Relaxed structures from a DFT study of these cases, among others:
- the reaction HF(g) → HF(surface, split or whole) on initially bare α-quartz SiO2(0001), closed by siloxane bridges, after adsorbing 0.7 HF per nm²
- the reaction HF(g) → HF(surface, split or whole) on initially bare α-quartz SiO2(0001), closed by siloxane bridges, after adsorbing 1.4 HF per nm²
- the removal of one surface atom as H2O(g) on initially bare α-quartz SiO2(0001), closed by siloxane bridges, after adsorbing 1.4 HF per nm²
- the reaction HF(g) → HF(surface, split or whole) on initially bare α-quartz SiO2(0001), closed by siloxane bridges, after adsorbing 2.8 HF per nm²
- the removal of one surface atom as SiF4(g) on initially bare α-quartz SiO2(0001), closed by siloxane bridges, after adsorbing 2.8 HF per nm²
- the removal of one surface atom as H2O(g) on initially bare α-quartz SiO2(0001), closed by siloxane bridges, after adsorbing 2.8 HF per nm²
- the reaction HF(g) → HF(surface, split or whole) on initially bare α-quartz SiO2(0001), closed by siloxane bridges, after adsorbing 3.5 HF per nm²
- the removal of one surface atom as H2O(g) on initially bare α-quartz SiO2(0001), closed by siloxane bridges, after adsorbing 3.5 HF per nm²

They can include metastable forms and reference structures, such as a clean host or a free molecule. Learned potentials proposed many of the starting structures, and made any amorphous part.

The surface at one coverage (FH15O77Si35), relaxed in r2SCAN+rVV10 with the first 56 atoms held:
128
Lattice="12.8783 0 0 -6.4392 11.153 0 0 0 27" pbc="T T F"
O 4.898 0.035 2
H 0.004 0.703 2.009
O 0.299 1.628 2
H 8.283 2.296 2.009
O 8.578 3.221 2
H 3.683 3.89 2.009
O 3.978 4.815 2
H -0.916 5.483 2.009
O -0.621 6.408 2
H 7.363 7.076 2.009
O 7.658 8.001 2
H 2.764 8.669 2.009
O 3.058 9.595 2
H -1.836 10.263 2.009
H 6.634 0.006 2.192
H 2.035 1.599 2.192
H 10.314 3.192 2.192
H 5.714 4.786 2.192
H 1.115 6.379 2.192
H -3.484 7.972 2.192
H 4.794 9.565 2.192
O 7.541 0.274 2.441
O 2.942 1.867 2.441
O -1.658 3.46 2.441
O 6.621 5.053 2.441
O 2.022 6.647 2.441
O -2.578 8.24 2.441
O 5.701 9.833 2.441
Si 4.106 0.968 3.098
Si -0.493 2.562 3.098
Si 7.786 4.155 3.098
Si 3.187 5.748 3.098
Si -1.413 7.341 3.098
Si 6.866 8.935 3.098
Si 2.267 10.528 3.098
O 9.677 0.513 3.697
O 5.077 2.107 3.697
O 0.478 3.7 3.697
O 8.757 5.293 3.697
O 4.157 6.887 3.697
O -0.442 8.48 3.697
O -5.042 10.073 3.697
O -0.869 1.538 4.291
O 7.41 3.131 4.291
O 2.81 4.724 4.291
O -1.789 6.317 4.291
O 6.49 7.911 4.291
O 1.891 9.504 4.291
O -2.709 11.097 4.291
Si 10.744 0.739 4.89
Si 6.144 2.333 4.89
Si 1.545 3.926 4.89
Si -3.054 5.519 4.89
Si 5.225 7.113 4.89
Si 0.625 8.706 4.89
Si -3.974 10.299 4.89
O 10.2 4.05 5.434
O 1.035 7.248 5.43
O -3.502 8.858 5.443
O 6.52 0.871 5.455
O 1.925 2.466 5.452
O 5.607 5.659 5.456
O 4.75 10.474 5.527
O 10.107 1.566 6.114
O 5.58 3.176 6.146
O 0.93 4.76 6.129
O 4.575 7.963 6.104
O 0.03 9.525 6.141
O -4.581 11.121 6.138
O -3.589 6.336 6.163
Si -3.914 7.838 6.637
Si 1.84 1.476 6.714
Si 10.091 3.065 6.697
Si 5.548 4.681 6.728
Si 0.895 6.269 6.694
Si 4.584 9.435 6.741
Si -0.021 11.03 6.715
O 7.402 7.796 6.983
H 6.964 8.607 7.291
O -0.452 6.443 7.597
O -1.353 11.108 7.639
O 7.642 0.244 7.704
O 0.52 1.553 7.659
O 3.076 1.866 7.68
O 8.78 3.165 7.651
O -1.537 3.406 7.661
O 4.224 4.782 7.667
O 6.783 5.07 7.7
O 2.122 6.611 7.687
O 3.282 9.587 7.686
O 5.841 9.653 7.785
O -3.073 8.291 7.937
Si -0.516 6.255 9.222
Si 7.745 0.314 9.319
Si 0.47 1.434 9.286
Si 3.195 1.936 9.296
Si 8.721 3.04 9.278
Si -1.413 3.512 9.271
Si 4.151 4.648 9.292
Si 6.883 5.173 9.309
Si 2.229 6.699 9.301
Si 3.22 9.412 9.311
Si -1.438 10.935 9.261
Si 5.978 9.834 9.412
Si -2.577 8.25 9.46
O -0.395 4.697 9.622
O 8.742 1.497 9.732
O 4.22 3.094 9.715
O 3.266 7.855 9.706
O -1.453 9.383 9.665
O -5.894 11.037 9.72
O 3.683 0.498 9.824
O -0.872 2.105 9.841
O 7.396 3.738 9.838
O 2.791 5.292 9.846
O 7.898 6.31 9.808
O -1.898 6.826 9.784
O 6.275 0.511 9.935
O 1.735 2.208 9.919
O 10.012 3.776 9.908
O 5.415 5.426 9.931
O 0.759 6.992 9.893
O 1.879 10.069 9.872
O 4.499 10.151 9.961
O 6.499 8.49 10.091
O -3.775 8.501 10.509
Si 7.743 7.663 10.669
F 7.484 7.341 12.179

The surface at one coverage (F2H16O77Si35), relaxed in r2SCAN+rVV10 with the first 56 atoms held:
130
Lattice="12.8783 0 0 -6.4392 11.153 0 0 0 27" pbc="T T F"
O 4.898 0.035 2
H 0.004 0.703 2.009
O 0.299 1.628 2
H 8.283 2.296 2.009
O 8.578 3.221 2
H 3.683 3.89 2.009
O 3.978 4.815 2
H -0.916 5.483 2.009
O -0.621 6.408 2
H 7.363 7.076 2.009
O 7.658 8.001 2
H 2.764 8.669 2.009
O 3.058 9.595 2
H -1.836 10.263 2.009
H 6.634 0.006 2.192
H 2.035 1.599 2.192
H 10.314 3.192 2.192
H 5.714 4.786 2.192
H 1.115 6.379 2.192
H -3.484 7.972 2.192
H 4.794 9.565 2.192
O 7.541 0.274 2.441
O 2.942 1.867 2.441
O -1.658 3.46 2.441
O 6.621 5.053 2.441
O 2.022 6.647 2.441
O -2.578 8.24 2.441
O 5.701 9.833 2.441
Si 4.106 0.968 3.098
Si -0.493 2.562 3.098
Si 7.786 4.155 3.098
Si 3.187 5.748 3.098
Si -1.413 7.341 3.098
Si 6.866 8.935 3.098
Si 2.267 10.528 3.098
O 9.677 0.513 3.697
O 5.077 2.107 3.697
O 0.478 3.7 3.697
O 8.757 5.293 3.697
O 4.157 6.887 3.697
O -0.442 8.48 3.697
O -5.042 10.073 3.697
O -0.869 1.538 4.291
O 7.41 3.131 4.291
O 2.81 4.724 4.291
O -1.789 6.317 4.291
O 6.49 7.911 4.291
O 1.891 9.504 4.291
O -2.709 11.097 4.291
Si 10.744 0.739 4.89
Si 6.144 2.333 4.89
Si 1.545 3.926 4.89
Si -3.054 5.519 4.89
Si 5.225 7.113 4.89
Si 0.625 8.706 4.89
Si -3.974 10.299 4.89
O 6.605 0.876 5.415
O 10.208 4.053 5.431
O 5.67 5.662 5.442
O 4.697 10.428 5.426
O 1.959 2.499 5.516
O 1.047 7.269 5.505
O -3.609 8.839 5.458
O 1.827 0 6.112
O 10.124 1.558 6.136
O 0.858 4.766 6.087
O 4.591 7.935 6.131
O 0.044 9.519 6.142
O 5.588 3.135 6.167
O -3.62 6.351 6.153
Si 5.258 4.643 6.636
Si -0.27 11.024 6.611
Si 1.82 1.478 6.745
Si 10.055 3.07 6.692
Si 0.859 6.237 6.721
Si -3.687 7.86 6.729
Si 4.553 9.45 6.689
O 3.697 4.566 6.994
O -1.829 10.998 6.971
H 4.19 0.657 7.302
H 3.236 5.371 7.288
O 8.694 3.212 7.577
O 7.847 7.93 7.642
O 3.198 9.598 7.586
O 0.509 1.621 7.684
O -1.612 3.425 7.7
O -0.444 6.38 7.667
O -2.476 8.262 7.725
O 5.773 9.821 7.679
O 3.074 1.732 7.789
O 2.12 6.438 7.757
O 7.017 0.309 7.908
O 6.093 5.129 7.927
Si 8.589 3.006 9.198
Si 3.126 9.441 9.214
Si 0.421 1.463 9.309
Si -1.528 3.503 9.314
Si -0.522 6.23 9.295
Si 7.73 7.772 9.263
Si -2.399 8.344 9.336
Si 5.872 9.9 9.293
Si 7.505 0.294 9.429
Si 3.184 1.928 9.409
Si 2.253 6.656 9.377
Si 6.591 5.083 9.45
O 8.617 1.447 9.594
O 3.244 7.883 9.63
O -0.519 4.681 9.726
O 7.713 6.217 9.669
O -5.975 11.058 9.714
O 4.175 3.121 9.812
O 7.232 3.641 9.756
O 6.396 8.472 9.817
O 1.75 10.027 9.771
O -0.933 2.111 9.863
O 9.865 3.718 9.897
O -1.846 6.919 9.854
O 0.774 6.953 9.933
O -3.882 8.521 9.94
O -1.408 9.493 9.854
O 4.396 10.188 9.879
O 1.694 2.219 9.956
O 3.695 0.559 10.059
O 2.793 5.326 10.073
O 6.3 0.536 10.473
O 5.388 5.324 10.498
Si 4.027 4.49 10.656
Si -1.515 10.882 10.661
F 3.761 4.167 12.164
F -1.765 10.618 12.184

The surface at one coverage (F4H18O77Si35), relaxed in r2SCAN+rVV10 with the first 56 atoms held:
134
Lattice="12.8783 0 0 -6.4392 11.153 0 0 0 27" pbc="T T F"
O 4.898 0.035 2
H 0.004 0.703 2.009
O 0.299 1.628 2
H 8.283 2.296 2.009
O 8.578 3.221 2
H 3.683 3.89 2.009
O 3.978 4.815 2
H -0.916 5.483 2.009
O -0.621 6.408 2
H 7.363 7.076 2.009
O 7.658 8.001 2
H 2.764 8.669 2.009
O 3.058 9.595 2
H -1.836 10.263 2.009
H 6.634 0.006 2.192
H 2.035 1.599 2.192
H 10.314 3.192 2.192
H 5.714 4.786 2.192
H 1.115 6.379 2.192
H -3.484 7.972 2.192
H 4.794 9.565 2.192
O 7.541 0.274 2.441
O 2.942 1.867 2.441
O -1.658 3.46 2.441
O 6.621 5.053 2.441
O 2.022 6.647 2.441
O -2.578 8.24 2.441
O 5.701 9.833 2.441
Si 4.106 0.968 3.098
Si -0.493 2.562 3.098
Si 7.786 4.155 3.098
Si 3.187 5.748 3.098
Si -1.413 7.341 3.098
Si 6.866 8.935 3.098
Si 2.267 10.528 3.098
O 9.677 0.513 3.697
O 5.077 2.107 3.697
O 0.478 3.7 3.697
O 8.757 5.293 3.697
O 4.157 6.887 3.697
O -0.442 8.48 3.697
O -5.042 10.073 3.697
O -0.869 1.538 4.291
O 7.41 3.131 4.291
O 2.81 4.724 4.291
O -1.789 6.317 4.291
O 6.49 7.911 4.291
O 1.891 9.504 4.291
O -2.709 11.097 4.291
Si 10.744 0.739 4.89
Si 6.144 2.333 4.89
Si 1.545 3.926 4.89
Si -3.054 5.519 4.89
Si 5.225 7.113 4.89
Si 0.625 8.706 4.89
Si -3.974 10.299 4.89
O 5.655 5.646 5.415
O -3.598 8.833 5.435
O 4.745 10.438 5.415
O 6.641 0.907 5.468
O 2.009 2.49 5.458
O 10.236 4.079 5.505
O 1.022 7.272 5.525
O 10.071 1.557 6.116
O 5.539 3.129 6.15
O 0.868 4.758 6.109
O -3.654 6.358 6.139
O -0.089 9.536 6.068
O -4.588 11.121 6.129
O 4.635 7.931 6.154
Si 5.21 4.642 6.607
Si 4.343 9.449 6.633
Si -0.21 11.028 6.642
Si 1.69 1.473 6.672
Si 10.014 3.049 6.718
Si 0.849 6.241 6.742
Si -3.743 7.868 6.709
O 3.65 4.593 6.971
O 2.786 9.434 7.046
O 4.752 0.043 7.235
H 4.285 0.886 7.318
O 0.212 1.558 7.274
H -0.301 2.378 7.347
H 3.224 5.394 7.319
H 2.309 10.235 7.308
O 8.649 3.219 7.583
O 7.76 7.966 7.584
O -0.484 6.346 7.659
O -2.554 8.285 7.728
O 7.33 0.027 7.841
O 2.799 1.746 7.846
O -1.648 3.267 7.797
O 2.09 6.487 7.798
O 6.045 5.115 7.897
O 5.242 9.949 7.873
Si 8.52 3.032 9.208
Si 7.598 7.802 9.205
Si -0.608 6.222 9.287
Si -2.512 8.336 9.343
Si 7.521 0.259 9.433
Si -1.588 3.462 9.426
Si 6.491 5.086 9.432
Si 2.165 6.693 9.42
Si 5.613 9.921 9.428
Si 2.934 1.89 9.452
O 8.57 1.469 9.599
O 7.582 6.25 9.64
O -0.583 4.672 9.733
O 6.243 8.469 9.738
O 3.968 3.074 9.809
O 7.157 3.655 9.752
O -1.953 6.896 9.822
O 3.134 7.904 9.819
O -6.178 11.051 9.8
O 9.782 3.771 9.897
O 0.665 6.978 9.936
O -4.009 8.518 9.912
O -1.527 9.473 9.895
O 3.482 0.513 10.075
O 6.123 0.629 10.138
O 1.507 2.208 10.126
O 2.662 5.323 10.079
O 1.686 10.089 10.108
O -1.099 2.128 10.156
O 5.255 5.279 10.447
O 4.319 10.156 10.368
Si 0.232 1.321 10.548
Si 3.888 4.456 10.636
Si 2.984 9.3 10.618
Si -1.619 10.934 10.561
F 0.245 1.098 12.1
F 2.817 9.009 12.149
F -1.653 10.796 12.122
F 3.66 4.158 12.156

The surface at one coverage (F4H18O77Si35), relaxed in r2SCAN+rVV10 with the first 56 atoms held:
134
Lattice="12.8783 0 0 -6.4392 11.153 0 0 0 27" pbc="T T F"
O 4.898 0.035 2
H 0.004 0.703 2.009
O 0.299 1.628 2
H 8.283 2.296 2.009
O 8.578 3.221 2
H 3.683 3.89 2.009
O 3.978 4.815 2
H -0.916 5.483 2.009
O -0.621 6.408 2
H 7.363 7.076 2.009
O 7.658 8.001 2
H 2.764 8.669 2.009
O 3.058 9.595 2
H -1.836 10.263 2.009
H 6.634 0.006 2.192
H 2.035 1.599 2.192
H 10.314 3.192 2.192
H 5.714 4.786 2.192
H 1.115 6.379 2.192
H -3.484 7.972 2.192
H 4.794 9.565 2.192
O 7.541 0.274 2.441
O 2.942 1.867 2.441
O -1.658 3.46 2.441
O 6.621 5.053 2.441
O 2.022 6.647 2.441
O -2.578 8.24 2.441
O 5.701 9.833 2.441
Si 4.106 0.968 3.098
Si -0.493 2.562 3.098
Si 7.786 4.155 3.098
Si 3.187 5.748 3.098
Si -1.413 7.341 3.098
Si 6.866 8.935 3.098
Si 2.267 10.528 3.098
O 9.677 0.513 3.697
O 5.077 2.107 3.697
O 0.478 3.7 3.697
O 8.757 5.293 3.697
O 4.157 6.887 3.697
O -0.442 8.48 3.697
O -5.042 10.073 3.697
O -0.869 1.538 4.291
O 7.41 3.131 4.291
O 2.81 4.724 4.291
O -1.789 6.317 4.291
O 6.49 7.911 4.291
O 1.891 9.504 4.291
O -2.709 11.097 4.291
Si 10.744 0.739 4.89
Si 6.144 2.333 4.89
Si 1.545 3.926 4.89
Si -3.054 5.519 4.89
Si 5.225 7.113 4.89
Si 0.625 8.706 4.89
Si -3.974 10.299 4.89
O 6.579 0.873 5.423
O 5.593 5.647 5.436
O 1.067 7.243 5.41
O 2.019 2.493 5.478
O 10.219 4.082 5.517
O -3.486 8.873 5.463
O 4.718 10.46 5.51
O 10.114 1.583 6.12
O 5.544 3.16 6.15
O 0.91 4.731 6.135
O 9.152 6.357 6.09
O 4.606 7.955 6.131
O 0.013 9.51 6.148
O -4.685 11.099 6.09
Si 0.613 6.248 6.604
Si -0.307 11.024 6.616
Si 1.635 1.447 6.651
Si 10.053 3.064 6.746
Si 5.462 4.678 6.709
Si -3.834 7.852 6.662
Si 4.534 9.444 6.741
O -0.945 6.247 6.996
O -1.871 11.014 6.991
O 0.157 1.549 7.245
H 4.113 0.657 7.301
H -1.389 7.048 7.311
O 7.58 7.979 7.29
H -0.323 2.386 7.368
H 7.096 8.817 7.366
O 8.709 3.154 7.647
O 4.083 4.782 7.581
O 3.168 9.588 7.61
O 6.65 5.109 7.719
O 2.74 1.629 7.841
O -1.598 3.337 7.812
O -2.712 8.064 7.843
O 5.746 9.72 7.818
O 6.991 0.333 7.896
O 1.489 6.692 7.876
Si 3.948 4.616 9.205
Si 3.008 9.385 9.229
Si 8.548 2.989 9.267
Si 6.701 5.152 9.334
Si 7.409 0.289 9.439
Si 2.95 1.846 9.435
Si -1.552 3.476 9.444
Si 1.913 6.67 9.416
Si -2.554 8.246 9.444
Si 5.787 9.855 9.45
O 3.992 3.055 9.613
O 3.018 7.825 9.628
O 8.512 1.438 9.688
O 2.576 5.239 9.748
O 7.214 3.693 9.799
O -1.529 9.447 9.768
O 1.636 10.012 9.759
O -0.578 4.668 9.889
O 5.204 5.362 9.901
O 7.705 6.266 9.899
O 4.271 10.116 9.933
O -6.096 11.027 9.903
O 9.819 3.72 9.952
O 3.535 0.508 10.092
O -1.054 2.09 10.079
O -1.975 6.877 10.055
O 6.288 8.472 10.09
O -3.964 8.585 10.145
O 1.557 2.198 10.157
O 6.151 0.502 10.423
O 0.657 6.909 10.4
Si 0.266 1.336 10.576
Si -0.706 6.092 10.64
Si 7.621 7.726 10.571
Si -1.646 10.818 10.613
F 0.223 1.179 12.136
F 7.593 7.578 12.132
F -1.857 10.492 12.132
F -0.913 5.863 12.176

The surface at one coverage (F5H19O77Si35), relaxed in r2SCAN+rVV10 with the first 56 atoms held:
136
Lattice="12.8783 0 0 -6.4392 11.153 0 0 0 27" pbc="T T F"
O 4.898 0.035 2
H 0.004 0.703 2.009
O 0.299 1.628 2
H 8.283 2.296 2.009
O 8.578 3.221 2
H 3.683 3.89 2.009
O 3.978 4.815 2
H -0.916 5.483 2.009
O -0.621 6.408 2
H 7.363 7.076 2.009
O 7.658 8.001 2
H 2.764 8.669 2.009
O 3.058 9.595 2
H -1.836 10.263 2.009
H 6.634 0.006 2.192
H 2.035 1.599 2.192
H 10.314 3.192 2.192
H 5.714 4.786 2.192
H 1.115 6.379 2.192
H -3.484 7.972 2.192
H 4.794 9.565 2.192
O 7.541 0.274 2.441
O 2.942 1.867 2.441
O -1.658 3.46 2.441
O 6.621 5.053 2.441
O 2.022 6.647 2.441
O -2.578 8.24 2.441
O 5.701 9.833 2.441
Si 4.106 0.968 3.098
Si -0.493 2.562 3.098
Si 7.786 4.155 3.098
Si 3.187 5.748 3.098
Si -1.413 7.341 3.098
Si 6.866 8.935 3.098
Si 2.267 10.528 3.098
O 9.677 0.513 3.697
O 5.077 2.107 3.697
O 0.478 3.7 3.697
O 8.757 5.293 3.697
O 4.157 6.887 3.697
O -0.442 8.48 3.697
O -5.042 10.073 3.697
O -0.869 1.538 4.291
O 7.41 3.131 4.291
O 2.81 4.724 4.291
O -1.789 6.317 4.291
O 6.49 7.911 4.291
O 1.891 9.504 4.291
O -2.709 11.097 4.291
Si 10.744 0.739 4.89
Si 6.144 2.333 4.89
Si 1.545 3.926 4.89
Si -3.054 5.519 4.89
Si 5.225 7.113 4.89
Si 0.625 8.706 4.89
Si -3.974 10.299 4.89
O 6.593 0.894 5.43
O 4.799 10.449 5.394
O 2.024 2.513 5.495
O 1.123 7.292 5.466
O -3.477 8.875 5.455
O 10.346 4.123 5.552
O 5.756 5.74 5.588
O 10.093 1.551 6.108
O 5.463 3.207 6.096
O 0.845 4.796 6.092
O 9.136 6.345 6.089
O 4.49 7.935 6.065
O -0.099 9.524 6.082
O -4.66 11.118 6.092
Si 4.471 9.443 6.602
Si -0.165 11.033 6.638
Si 1.698 1.462 6.678
Si 10.06 3.04 6.73
Si 0.815 6.303 6.708
Si -3.803 7.846 6.656
Si 5.488 4.681 6.8
O 7.589 8.063 7.24
O 3.015 9.698 7.231
O 4.823 0.134 7.293
O 0.223 1.663 7.275
O 8.581 3.231 7.317
O -0.575 6.72 7.427
O 4.113 5.092 7.552
O 7.432 0.132 7.73
O 5.604 9.678 7.722
O 1.95 6.511 7.823
O -2.758 8.091 7.849
O 2.775 1.678 7.862
O -1.765 3.139 7.962
O 6.597 4.691 7.988
Si 6.872 8.934 8.382
Si 2.25 10.518 8.381
Si 4.065 0.944 8.476
Si -0.487 2.342 8.559
Si 7.855 3.878 8.6
Si 3.221 5.936 8.611
Si -1.427 7.522 8.562
O -5.039 10.069 8.986
O 9.651 0.465 9.064
O 5.053 2.039 9.121
O 0.52 3.415 9.225
O -0.705 8.811 9.222
O 8.839 4.927 9.331
O 3.95 7.21 9.301
O 1.738 9.505 9.534
O 12.051 1.162 9.634
O 7.469 2.691 9.644
O 6.388 7.985 9.602
O -1.838 6.434 9.68
O -2.775 11.09 9.671
O 2.696 4.919 9.762
Si 10.839 0.202 10.129
Si 6.26 1.748 10.158
Si 4.895 8.143 10.245
Si 0.262 9.672 10.201
Si -4.01 10.233 10.214
O 6.482 0.145 10.29
Si 1.622 3.861 10.319
Si -2.884 5.407 10.343
O 4.632 9.757 10.268
O -3.423 8.893 10.852
O 2.446 2.64 10.953
O -2.124 4.13 10.962
H -3.926 8.171 11.239
H 2.001 1.85 11.278
H -1.251 4.28 11.344
F -4.769 11.094 11.323
F 0.764 4.595 11.448
F 9.233 6.208 11.492
F 10.412 0.698 11.559
F 5.886 2.245 11.604
O 0.15 9.015 11.666
O 4.821 7.669 11.783
H 4.65 6.746 11.975
H 0.47 9.512 12.42

The surface at one coverage (F7H21O77Si35), relaxed in r2SCAN+rVV10 with the first 56 atoms held:
140
Lattice="12.8783 0 0 -6.4392 11.153 0 0 0 27" pbc="T T F"
O 4.898 0.035 2
H 0.004 0.703 2.009
O 0.299 1.628 2
H 8.283 2.296 2.009
O 8.578 3.221 2
H 3.683 3.89 2.009
O 3.978 4.815 2
H -0.916 5.483 2.009
O -0.621 6.408 2
H 7.363 7.076 2.009
O 7.658 8.001 2
H 2.764 8.669 2.009
O 3.058 9.595 2
H -1.836 10.263 2.009
H 6.634 0.006 2.192
H 2.035 1.599 2.192
H 10.314 3.192 2.192
H 5.714 4.786 2.192
H 1.115 6.379 2.192
H -3.484 7.972 2.192
H 4.794 9.565 2.192
O 7.541 0.274 2.441
O 2.942 1.867 2.441
O -1.658 3.46 2.441
O 6.621 5.053 2.441
O 2.022 6.647 2.441
O -2.578 8.24 2.441
O 5.701 9.833 2.441
Si 4.106 0.968 3.098
Si -0.493 2.562 3.098
Si 7.786 4.155 3.098
Si 3.187 5.748 3.098
Si -1.413 7.341 3.098
Si 6.866 8.935 3.098
Si 2.267 10.528 3.098
O 9.677 0.513 3.697
O 5.077 2.107 3.697
O 0.478 3.7 3.697
O 8.757 5.293 3.697
O 4.157 6.887 3.697
O -0.442 8.48 3.697
O -5.042 10.073 3.697
O -0.869 1.538 4.291
O 7.41 3.131 4.291
O 2.81 4.724 4.291
O -1.789 6.317 4.291
O 6.49 7.911 4.291
O 1.891 9.504 4.291
O -2.709 11.097 4.291
Si 10.744 0.739 4.89
Si 6.144 2.333 4.89
Si 1.545 3.926 4.89
Si -3.054 5.519 4.89
Si 5.225 7.113 4.89
Si 0.625 8.706 4.89
Si -3.974 10.299 4.89
O 6.636 0.928 5.514
O 2.027 2.506 5.479
O 10.303 4.102 5.489
O 5.716 5.702 5.495
O 1.114 7.285 5.472
O -3.478 8.88 5.471
O 4.783 10.477 5.492
O 10.067 1.581 6.102
O 5.446 3.178 6.083
O 0.854 4.759 6.093
O 9.129 6.343 6.088
O 4.523 7.947 6.083
O -0.04 9.544 6.1
O -4.677 11.128 6.083
Si 1.72 1.471 6.681
Si 10.027 3.077 6.707
Si 5.404 4.669 6.698
Si 0.798 6.261 6.682
Si -3.809 7.845 6.667
Si 4.48 9.438 6.695
Si -0.091 11.034 6.714
O 4.874 0.089 7.34
O 0.268 1.722 7.335
O -0.669 6.518 7.301
O 7.587 8.073 7.251
O 3.02 9.677 7.339
O 8.584 3.316 7.396
O 3.952 4.935 7.35
O 2.838 1.675 7.827
O -1.721 3.316 7.84
O 1.895 6.48 7.847
O -2.722 8.052 7.84
O 7.456 0.099 7.881
O 6.518 4.863 7.857
O 5.588 9.643 7.852
Si 6.91 8.929 8.443
Si 4.13 0.969 8.471
Si -0.43 2.607 8.495
Si 7.816 4.184 8.523
Si 3.219 5.827 8.488
Si -1.398 7.382 8.461
Si 2.311 10.521 8.521
O 5.146 2.113 8.989
O 4.205 6.98 9.029
O -0.414 8.53 9.013
O -4.931 10.04 8.966
O 9.794 0.436 9.134
O 0.613 3.694 9.072
O 8.783 5.329 9.125
O 3.712 0.074 9.747
O -0.854 1.681 9.742
O -1.772 6.414 9.701
O 6.526 7.961 9.676
O 1.862 9.571 9.745
O 7.367 3.245 9.768
O 2.833 4.904 9.759
Si -2.951 5.485 10.248
Si 10.853 0.741 10.313
Si 6.081 2.422 10.26
Si 1.633 3.975 10.29
Si 5.226 7.218 10.265
Si 0.585 8.739 10.271
Si -3.981 10.323 10.251
F 10.524 4.075 10.61
F 5.694 5.78 10.78
F 1.086 7.33 10.758
O -3.469 8.9 10.812
F 6.584 1.045 10.875
O 2.288 2.611 10.894
O 5.126 10.567 10.926
H 3.214 2.701 11.18
H 6.065 10.693 11.169
H 1.677 0.943 11.327
O 5.204 3.13 11.423
F 0.832 4.684 11.439
O -4.868 11.126 11.358
F 10.063 1.463 11.465
H 5.273 4.092 11.489
O 4.567 7.946 11.524
H -2.785 8.872 11.487
H 4.594 8.919 11.501
O -0.173 9.434 11.513
H -0.16 10.396 11.547
F 9.322 6.063 11.571

The surface at one coverage (F7H21O77Si35), relaxed in r2SCAN+rVV10 with the first 56 atoms held:
140
Lattice="12.8783 0 0 -6.4392 11.153 0 0 0 27" pbc="T T F"
O 4.898 0.035 2
H 0.004 0.703 2.009
O 0.299 1.628 2
H 8.283 2.296 2.009
O 8.578 3.221 2
H 3.683 3.89 2.009
O 3.978 4.815 2
H -0.916 5.483 2.009
O -0.621 6.408 2
H 7.363 7.076 2.009
O 7.658 8.001 2
H 2.764 8.669 2.009
O 3.058 9.595 2
H -1.836 10.263 2.009
H 6.634 0.006 2.192
H 2.035 1.599 2.192
H 10.314 3.192 2.192
H 5.714 4.786 2.192
H 1.115 6.379 2.192
H -3.484 7.972 2.192
H 4.794 9.565 2.192
O 7.541 0.274 2.441
O 2.942 1.867 2.441
O -1.658 3.46 2.441
O 6.621 5.053 2.441
O 2.022 6.647 2.441
O -2.578 8.24 2.441
O 5.701 9.833 2.441
Si 4.106 0.968 3.098
Si -0.493 2.562 3.098
Si 7.786 4.155 3.098
Si 3.187 5.748 3.098
Si -1.413 7.341 3.098
Si 6.866 8.935 3.098
Si 2.267 10.528 3.098
O 9.677 0.513 3.697
O 5.077 2.107 3.697
O 0.478 3.7 3.697
O 8.757 5.293 3.697
O 4.157 6.887 3.697
O -0.442 8.48 3.697
O -5.042 10.073 3.697
O -0.869 1.538 4.291
O 7.41 3.131 4.291
O 2.81 4.724 4.291
O -1.789 6.317 4.291
O 6.49 7.911 4.291
O 1.891 9.504 4.291
O -2.709 11.097 4.291
Si 10.744 0.739 4.89
Si 6.144 2.333 4.89
Si 1.545 3.926 4.89
Si -3.054 5.519 4.89
Si 5.225 7.113 4.89
Si 0.625 8.706 4.89
Si -3.974 10.299 4.89
O 6.617 0.914 5.49
O 2.04 2.517 5.497
O 10.304 4.095 5.469
O 5.717 5.703 5.499
O 1.104 7.288 5.482
O -3.495 8.88 5.484
O 4.787 10.476 5.487
O 10.041 1.571 6.086
O 5.48 3.17 6.103
O 0.834 4.762 6.076
O 9.156 6.352 6.106
O 4.519 7.945 6.079
O -0.054 9.546 6.1
O -4.655 11.135 6.091
Si 1.735 1.474 6.696
Si 10.001 3.069 6.678
Si 5.425 4.665 6.704
Si 0.796 6.253 6.685
Si -3.774 7.853 6.701
Si 4.48 9.436 6.686
Si -0.104 11.041 6.708
O 0.26 1.7 7.311
O 8.546 3.322 7.329
O 3.953 4.87 7.333
O -0.653 6.507 7.345
O 7.641 8.065 7.35
O 3.019 9.672 7.33
O 4.888 0.125 7.384
O 7.465 0.126 7.845
O -1.764 3.285 7.826
O 1.918 6.453 7.829
O -2.648 8.101 7.837
O 5.594 9.636 7.836
O 2.84 1.685 7.859
O 6.533 4.893 7.867
Si -0.446 2.606 8.449
Si 4.127 0.982 8.53
Si 7.848 4.199 8.494
Si 3.226 5.767 8.463
Si -1.351 7.408 8.497
Si 6.906 8.961 8.481
Si 2.333 10.58 8.479
O 0.587 3.747 8.928
O 9.828 0.52 9.016
O 4.25 6.906 8.96
O -4.967 10.104 9
O 5.135 2.118 9.104
O 8.89 5.275 9.086
O -0.292 8.492 9.057
O -0.83 1.721 9.742
O 7.424 3.251 9.737
O 2.816 4.864 9.743
O 6.48 8.043 9.747
O 3.697 0.067 9.78
O -1.773 6.502 9.761
O 1.921 9.697 9.767
Si 1.516 4.042 10.214
Si 5.19 7.22 10.233
Si 10.831 0.804 10.263
Si 6.203 2.363 10.271
Si -2.943 5.54 10.297
Si 0.734 8.738 10.284
Si -3.977 10.302 10.272
F -3.337 8.908 10.652
F 6.851 1.017 10.79
F 2.013 2.691 10.845
O -2.131 4.264 10.867
F 5.694 5.868 10.864
O 1.516 7.454 10.872
O 5.11 10.669 10.909
H 1.079 6.622 11.149
H 4.676 9.826 11.15
H 10.336 3.426 11.159
H -0.279 4.71 11.329
O 0.674 4.917 11.296
H 3.391 7.869 11.346
O 4.34 8.089 11.313
O 10.005 1.707 11.36
F -0.064 9.45 11.437
H 9.098 1.444 11.546
F 5.523 3.032 11.51
F 9.128 6.218 11.463
H -5.728 10.915 11.481
O -4.762 10.912 11.527
